MACE-MPA-0 (machine-learned potential) predicts that Fe2PtCo3Ir2 in Pmmm has an isotropic shear modulus μ (Hill approximation) of 106.5 GPa, an isotropic Young's modulus in the Voigt–Reuss–Hill (VRH) scheme of 273.3 GPa, a VRH Poisson's ratio of 0.283, an isotropic aggregate V$_P$ of 5.026 km s⁻¹, a transverse elastic wave velocity in the polycrystal of 2.763 km s⁻¹ and a Debye temperature from elastic wave velocities of 390.8 K.